DFT results

RhSc3Si3 [C2/m, monoclinic]; r2SCAN; interband contribution to ε2 at 0.5 eV: 61; interband contribution to ε2 at 0.75 eV: 41; interband contribution to ε2 at 1 eV: 29; interband contribution to ε2 at 1.25 eV: 19; interband contribution to ε2 at 1.5 eV: 15; interband contribution to ε2 at 2 eV: 14
CoMg2B6 [Pbam, orthorhombic]; r2SCAN; interband contribution to ε2 at 3 eV: 13; interband contribution to ε2 at 5 eV: 6.4
Al3PdCa [I4mm, tetragonal]; r2SCAN; interband contribution to ε2 at 3 eV: 11; interband contribution to ε2 at 5 eV: 4.8
PtPd2LaSi [P4mm, tetragonal]; r2SCAN; interband contribution to ε2 at 0.5 eV: 65; interband contribution to ε2 at 0.75 eV: 36; interband contribution to ε2 at 1 eV: 26; interband contribution to ε2 at 1.25 eV: 26; interband contribution to ε2 at 1.5 eV: 22; interband contribution to ε2 at 2 eV: 13
Cu4Sc2YGe2Si2 [Immm, orthorhombic]; r2SCAN; interband contribution to ε2 at 3 eV: 18; interband contribution to ε2 at 5 eV: 10
Co4Zr4Si7 [I4/mmm, tetragonal]; r2SCAN; interband contribution to ε2 at 0.5 eV: 77; interband contribution to ε2 at 0.75 eV: 51; interband contribution to ε2 at 1 eV: 31; interband contribution to ε2 at 1.25 eV: 26; interband contribution to ε2 at 1.5 eV: 20; interband contribution to ε2 at 2 eV: 16
Al3CoMg [Pnma, orthorhombic]; r2SCAN; interband contribution to ε2 at 3 eV: 17; interband contribution to ε2 at 5 eV: 6.4
InPd4Ba2Ge [P-3m1, trigonal]; r2SCAN; interband contribution to ε2 at 3 eV: 5.6; interband contribution to ε2 at 5 eV: 4.4